Computed values

With PET-MAD-S 1.6 (machine-learned potential), we obtain for a 2D sheet of Bi2ScIn3Sb2Te12 a mixing energy relative to isostructural BiIn2SbTe6 and BiSc2SbTe6 sheets of 0.902 meV per atom.